{"compound": "CsAg5Te3", "space_group": "P42/mnm", "system": "on the r2SCAN+rVV10 structure", "method": "HISS", "calculated smallest direct gap [eV]": 0.70}
{"compound": "CsCl-type AgLa", "space_group": "#221", "method": "optB86b-vdW", "lattice parameter a [Å]": 3.781, "experiment": "a = 3.814 Å (CsCl type, polycrystal, 298 K, X-ray diffraction)"}
{"compound": "L12 FeNi3", "space_group": "#221", "method": "HSE06+D3", "K0 [GPa]": 200}
{"compound": "InNbO4 (indium niobium oxide)", "space_group": "#13", "method": "optB86b-vdW", "effective isotropic shear modulus μ [GPa]": 63.3, "polycrystalline elastic modulus E [GPa]": 169, "aggregate Poisson's ratio": 0.333, "elastic stiffness c11 [GPa]": 245, "elastic stiffness c12 [GPa]": 142, "elastic stiffness c13 [GPa]": 142}